Simulation summary

TiFeIrGa (space group #216); HSE06; theoretical lowest direct bandgap: 0.93 eV
ZnBe4O5 (space group P21), bands: hse06, direction: fastest, kelvin: 600, field: 100, length: 50, deformation: 0.5; ensemble Monte Carlo (on r2SCAN's valleys corrected by HSE06, with an input set by hand) (remark: with an input chosen by hand); electron peak velocity v_peak at 600 K: 2.06 10⁷ cm/s; electric field to reach 90% of the maximum electron drift velocity at 600 K: 1000 kV/cm; electron drift velocity at 100 kV/cm and 600 K: 0.41 10⁷ cm/s; average electron energy at 100 kV/cm and 600 K: 0.085 eV; transient electron drift velocity averaged over the initial 50 nm at 100 kV/cm and 600 K: 0.40 10⁷ cm/s; Monte Carlo electron mobility along the field at 600 K: 46 cm² V⁻¹ s⁻¹